DFT results

With r2SCAN, we obtain for Sr2ScIr4Sn3 [P-4m2, tetragonal] a Drude plasma energy ħΩ_p of 3.13 eV, an rms Fermi velocity ⟨v_F²⟩^(1/2) of 4.47 ×10⁵ m/s, a λ × ρ0 of 22.9 ×10⁻¹⁶ Ω m², an ωp,min of 2.42 eV, a largest principal value of ωp of 3.43 eV and a resistivity–mean free path product along the best axis of 19.0 ×10⁻¹⁶ Ω m². With r2SCAN, we obtain for double perovskite Ba2LuIrO6 a CIE 1976 lightness of 54, a CIELAB red-green coordinate a* of -10, a yellowness (b*) of -2 and a C* (CIELAB color) of 10.